Calculated properties

Calculations on TmFe4B (P6/mmm) with the free ion's multiplets yield an effective paramagnetic moment μ_eff of the isolated f-electron ion at 300 K of 7.6 μB.